First-principles data

Task: estimate the HSE06 result for antiperovskite Ba3SnO in Pm-3m (-1.5% biaxial strain in the (001) plane).
Answer: calculated direct band gap 0.182 eV

Q: What does HSE06 give for Ag3TeS3F in R3m?
A: The atomic volume is 24.3 A^3/atom.

Q: What does PBEsol give for TlLuTe2 in P63/mmc?
A: The hole effective mass mh* harmonically averaged over directions is 0.214 mₑ.

Q: What does PET-OMat-S (machine-learned potential) give for TiCo2Al2 in R3m (-1% strain applied along the [0001] axis)?
A: The strain energy per atom is 0.753 meV/atom and the uniaxial stress (+ tensile, − compressive) is -1.800 GPa.